Compound, Symmetry, Theory, Result
C₂₀H₁₅NO, "P1̄, no. 2", r²SCAN+rVV10, average Bader volume per C atom 10.2 Å^3; average Bader volume per H atom 6.5 Å^3; average Bader volume per O atom 17.8 Å^3; average Bader volume per N atom 10.4 Å^3
Ni₄PdCu₃, "P2/c, no. 13", r2SCAN meta-GGA, average Bader volume per Ni atom 11.0 Å^3; average Bader volume per Pd atom 14.9 Å^3; average Bader volume per Cu atom 11.0 Å^3
Zr₄TiZn₇, "P1̄, no. 2", r2SCAN meta-GGA, average Bader volume per Zr atom 17.2 Å^3; average Bader volume per Ti atom 13.9 Å^3; average Bader volume per Zn atom 18.1 Å^3
Sc5InAl4, P4/mmm, r2SCAN meta-GGA, average Bader volume per Sc atom 12.8 Å^3; average Bader volume per In atom 29.7 Å^3; average Bader volume per Al atom 26.0 Å^3
Cs₃Bi₂UTe₆, "C2/m, no. 12", r²SCAN+rVV10, average Bader volume per Cs atom 40.8 Å^3; average Bader volume per Bi atom 27.1 Å^3; average Bader volume per U atom 25.0 Å^3; average Bader volume per Te atom 48.1 Å^3
Fe2CoPt8, C2/m, r2SCAN meta-GGA, average Bader volume per Fe atom 9.6 Å^3; average Bader volume per Co atom 10.0 Å^3; average Bader volume per Pt atom 16.4 Å^3
Y₂ThRu₃, "P3̄m1, no. 164", r2SCAN meta-GGA, average Bader volume per Y atom 14.3 Å^3; average Bader volume per Th atom 21.2 Å^3; average Bader volume per Ru atom 24.1 Å^3
VPt₁₂Ga₃, "P4/mmm, no. 123", r2SCAN meta-GGA, average Bader volume per V atom 8.9 Å^3; average Bader volume per Pt atom 16.5 Å^3; average Bader volume per Ga atom 10.3 Å^3